First-principles data

In5PAs4 [I-4], (100) surface, 9.6 Å film
functional: DFT-PBEsol
ionization energy: 4.95 eV